First-principles data

r2SCAN + SOC predicts that mobile electrons in La3Ta2N5Se2 (I4/mmm) (remark: The undoped crystal's own electrons and holes change the coefficient by 10 μV/K or more up to 10¹⁸ per cm³ at 600 K and up to 10¹⁹ at 900 K, and the second set's often at heavier doping and lower temperature too. Those values hang on the gap, and on giving electrons and holes the same relaxation time. r2SCAN usually makes a gap too narrow. HSE06 gives these bands a gap of 0.72 eV) has a Seebeck coefficient at 900 K (doping 1e+18 per cm³) of -112 μV/K, a Seebeck coefficient at 900 K (doping 1e+19 per cm³) of -189 μV/K, a Seebeck coefficient at 900 K (doping 1e+20 per cm³) of -128 μV/K and a Seebeck coefficient at 900 K (doping 1e+21 per cm³) of -95 μV/K.
r2SCAN + SOC predicts that valence-band holes in Zn4P6N12Te (I-43m) (remark: The holes are so heavy that they may hop rather than move in bands, which the calculation assumes) has a Seebeck coefficient at 900 K (doping 1e+18 per cm³) of 839 μV/K, a Seebeck coefficient at 900 K (doping 1e+19 per cm³) of 641 μV/K, a Seebeck coefficient at 900 K (doping 1e+20 per cm³) of 443 μV/K and a Seebeck coefficient at 900 K (doping 1e+21 per cm³) of 244 μV/K.
r2SCAN + SOC predicts that mobile electrons in MgS2O7 (P-1) has a Seebeck coefficient at 900 K (doping 1e+18 per cm³) of -578 μV/K, a Seebeck coefficient at 900 K (doping 1e+19 per cm³) of -381 μV/K, a Seebeck coefficient at 900 K (doping 1e+20 per cm³) of -193 μV/K and a Seebeck coefficient at 900 K (doping 1e+21 per cm³) of -51 μV/K.
HSE06 + SOC predicts that mobile electrons in paracelsian (BaAl2Si2O8) has a Seebeck coefficient at 900 K (doping 1e+18 per cm³) of -540 μV/K, a Seebeck coefficient at 900 K (doping 1e+19 per cm³) of -343 μV/K and a Seebeck coefficient at 900 K (doping 1e+20 per cm³) of -161 μV/K.
r2SCAN + SOC predicts that electrons in W2MoTe4Se2 (P3m1) (remark: The undoped crystal's own electrons and holes change the coefficient by 10 μV/K or more up to 10¹⁸ per cm³ at 300 K, up to 10¹⁹ at 600 K and up to 10²⁰ at 900 K, and the second set's often at heavier doping and lower temperature too. Those values hang on the gap, and on giving electrons and holes the same relaxation time. r2SCAN usually makes a gap too narrow. HSE06 gives these bands a gap of 0.38 eV) has a Seebeck coefficient at 900 K (doping 1e+18 per cm³) of -102 μV/K, a Seebeck coefficient at 900 K (doping 1e+19 per cm³) of -138 μV/K, a Seebeck coefficient at 900 K (doping 1e+20 per cm³) of -161 μV/K and a Seebeck coefficient at 900 K (doping 1e+21 per cm³) of -64 μV/K.
r2SCAN + SOC gives mobile electrons in LaCuSn (P6_3/mmc) (remark: The undoped crystal's own electrons and holes change the coefficient by 10 μV/K or more up to 10²¹ per cm³ at 300 K, up to 10²¹ at 600 K and up to 10²¹ at 900 K, and the second set's often at heavier doping and lower temperature too. Those values hang on the overlap, and on giving electrons and holes the same relaxation time. r2SCAN can close a real gap. HSE06 gives these bands no gap) a Seebeck coefficient at 900 K (doping 1e+18 per cm³) of -23 μV/K, a Seebeck coefficient at 900 K (doping 1e+19 per cm³) of -24 μV/K, a Seebeck coefficient at 900 K (doping 1e+20 per cm³) of -26 μV/K and a Seebeck coefficient at 900 K (doping 1e+21 per cm³) of -39 μV/K.
r2SCAN + SOC predicts that mobile electrons in YLF (LiYF4) (remark: The electrons are so heavy that they may hop rather than move in bands, which the calculation assumes) has a Seebeck coefficient at 900 K (doping 1e+18 per cm³) of -916 μV/K, a Seebeck coefficient at 900 K (doping 1e+19 per cm³) of -718 μV/K, a Seebeck coefficient at 900 K (doping 1e+20 per cm³) of -520 μV/K and a Seebeck coefficient at 900 K (doping 1e+21 per cm³) of -322 μV/K.
r2SCAN + SOC predicts that valence-band holes in Hg2CdO2(SO4) (P-1) has a Seebeck coefficient at 900 K (doping 1e+18 per cm³) of 717 μV/K, a Seebeck coefficient at 900 K (doping 1e+19 per cm³) of 519 μV/K, a Seebeck coefficient at 900 K (doping 1e+20 per cm³) of 321 μV/K and a Seebeck coefficient at 900 K (doping 1e+21 per cm³) of 129 μV/K.
r2SCAN + SOC predicts that holes in Pb2As3O6Br (P21/m) has a Seebeck coefficient at 900 K (doping 1e+18 per cm³) of 773 μV/K, a Seebeck coefficient at 900 K (doping 1e+19 per cm³) of 575 μV/K, a Seebeck coefficient at 900 K (doping 1e+20 per cm³) of 377 μV/K and a Seebeck coefficient at 900 K (doping 1e+21 per cm³) of 186 μV/K.
r2SCAN + SOC predicts that valence-band holes in Li2La2Si3 (Cmcm) (remark: The undoped crystal's own electrons and holes change the coefficient by 10 μV/K or more up to 10²⁰ per cm³ at 300 K, up to 10²¹ at 600 K and up to 10²¹ at 900 K, and the second set's often at heavier doping and lower temperature too. Those values, of which some even have their sign reversed, hang on the overlap, and on giving electrons and holes the same relaxation time. r2SCAN can close a real gap. HSE06 gives these bands no gap) has a Seebeck coefficient at 900 K (doping 1e+18 per cm³) of -12 μV/K, a Seebeck coefficient at 900 K (doping 1e+19 per cm³) of -12 μV/K, a Seebeck coefficient at 900 K (doping 1e+20 per cm³) of -8 μV/K and a Seebeck coefficient at 900 K (doping 1e+21 per cm³) of 22 μV/K.
HSE06 + SOC gives valence-band holes in BaAgAuSe2 (Cmme) a Seebeck coefficient at 900 K (doping 1e+18 per cm³) of 527 μV/K, a Seebeck coefficient at 900 K (doping 1e+19 per cm³) of 332 μV/K and a Seebeck coefficient at 900 K (doping 1e+20 per cm³) of 153 μV/K.
HSE06 + SOC gives valence-band holes in ordered Hf0.5Zr0.5O2 (I4_1md) a Seebeck coefficient at 900 K (doping 1e+18 per cm³) of 722 μV/K, a Seebeck coefficient at 900 K (doping 1e+19 per cm³) of 524 μV/K, a Seebeck coefficient at 900 K (doping 1e+20 per cm³) of 328 μV/K and a Seebeck coefficient at 900 K (doping 1e+21 per cm³) of 152 μV/K.
r2SCAN + SOC gives electrons in orthorhombic YF3 (Pnma) a Seebeck coefficient at 900 K (doping 1e+18 per cm³) of -829 μV/K, a Seebeck coefficient at 900 K (doping 1e+19 per cm³) of -630 μV/K, a Seebeck coefficient at 900 K (doping 1e+20 per cm³) of -432 μV/K and a Seebeck coefficient at 900 K (doping 1e+21 per cm³) of -235 μV/K.
r2SCAN + SOC gives valence-band holes in lonsdaleite Si (remark: The undoped crystal's own electrons and holes change the coefficient by 10 μV/K or more up to 10¹⁸ per cm³ at 600 K and up to 10¹⁹ at 900 K, and the second set's often at heavier doping and lower temperature too. Those values, of which some even have their sign reversed, hang on the gap, and on giving electrons and holes the same relaxation time. r2SCAN usually makes a gap too narrow. HSE06 gives these bands a gap of 0.95 eV) a Seebeck coefficient at 900 K (doping 1e+18 per cm³) of -51 μV/K, a Seebeck coefficient at 900 K (doping 1e+19 per cm³) of 316 μV/K, a Seebeck coefficient at 900 K (doping 1e+20 per cm³) of 199 μV/K and a Seebeck coefficient at 900 K (doping 1e+21 per cm³) of 74 μV/K.
HSE06 predicts that electrons in SmVO4 (I41/a) has a Seebeck coefficient at 900 K (doping 1e+18 per cm³) of -848 μV/K, a Seebeck coefficient at 900 K (doping 1e+19 per cm³) of -650 μV/K, a Seebeck coefficient at 900 K (doping 1e+20 per cm³) of -452 μV/K and a Seebeck coefficient at 900 K (doping 1e+21 per cm³) of -255 μV/K.
r2SCAN + SOC predicts that mobile electrons in Mg(BF4)F (C2/c) has a Seebeck coefficient at 900 K (doping 1e+18 per cm³) of -573 μV/K, a Seebeck coefficient at 900 K (doping 1e+19 per cm³) of -376 μV/K and a Seebeck coefficient at 900 K (doping 1e+20 per cm³) of -188 μV/K.
HSE06 + SOC gives valence-band holes in BaZnBi2 (I4/mmm) a Seebeck coefficient at 900 K (doping 1e+18 per cm³) of -5 μV/K, a Seebeck coefficient at 900 K (doping 1e+19 per cm³) of -4 μV/K, a Seebeck coefficient at 900 K (doping 1e+20 per cm³) of 6 μV/K and a Seebeck coefficient at 900 K (doping 1e+21 per cm³) of 39 μV/K.
r2SCAN + SOC predicts that electrons in In2SeS2 (I41md) has a Seebeck coefficient at 900 K (doping 1e+18 per cm³) of -479 μV/K, a Seebeck coefficient at 900 K (doping 1e+19 per cm³) of -284 μV/K and a Seebeck coefficient at 900 K (doping 1e+20 per cm³) of -117 μV/K.
r2SCAN + SOC gives mobile electrons in BaSn2F6 (C2/c) a Seebeck coefficient at 900 K (doping 1e+18 per cm³) of -752 μV/K, a Seebeck coefficient at 900 K (doping 1e+19 per cm³) of -554 μV/K, a Seebeck coefficient at 900 K (doping 1e+20 per cm³) of -355 μV/K and a Seebeck coefficient at 900 K (doping 1e+21 per cm³) of -158 μV/K.
HSE06 + SOC predicts that valence-band holes in InP3 (R-3m) has a Seebeck coefficient at 900 K (doping 1e+18 per cm³) of 20 μV/K, a Seebeck coefficient at 900 K (doping 1e+19 per cm³) of 20 μV/K, a Seebeck coefficient at 900 K (doping 1e+20 per cm³) of 27 μV/K and a Seebeck coefficient at 900 K (doping 1e+21 per cm³) of 61 μV/K.
r2SCAN + SOC predicts that valence-band holes in GeTa2O6 (Cc) has a Seebeck coefficient at 900 K (doping 1e+18 per cm³) of 757 μV/K, a Seebeck coefficient at 900 K (doping 1e+19 per cm³) of 558 μV/K, a Seebeck coefficient at 900 K (doping 1e+20 per cm³) of 360 μV/K and a Seebeck coefficient at 900 K (doping 1e+21 per cm³) of 165 μV/K.
r2SCAN + SOC gives mobile electrons in 3R-CuAlO2 a Seebeck coefficient at 900 K (doping 1e+18 per cm³) of -634 μV/K, a Seebeck coefficient at 900 K (doping 1e+19 per cm³) of -437 μV/K, a Seebeck coefficient at 900 K (doping 1e+20 per cm³) of -247 μV/K and a Seebeck coefficient at 900 K (doping 1e+21 per cm³) of -118 μV/K.
HSE06 + SOC predicts that mobile electrons in LaMg2TaN4 (Pmn2_1) has a Seebeck coefficient at 900 K (doping 1e+18 per cm³) of -554 μV/K, a Seebeck coefficient at 900 K (doping 1e+19 per cm³) of -357 μV/K, a Seebeck coefficient at 900 K (doping 1e+20 per cm³) of -173 μV/K and a Seebeck coefficient at 900 K (doping 1e+21 per cm³) of -76 μV/K.
r2SCAN + SOC predicts that valence-band holes in SbO(PO4) (C2/c) has a Seebeck coefficient at 900 K (doping 1e+18 per cm³) of 862 μV/K, a Seebeck coefficient at 900 K (doping 1e+19 per cm³) of 663 μV/K, a Seebeck coefficient at 900 K (doping 1e+20 per cm³) of 465 μV/K and a Seebeck coefficient at 900 K (doping 1e+21 per cm³) of 268 μV/K.